Calculated properties

crystal & symmetry & theory & electronic density of states near the Fermi level (within about 0.4 eV) [states/eV per atom] \\
\hline
TiTa2N3 & P63/mmc, #194 & r2SCAN meta-GGA & 0.433 \\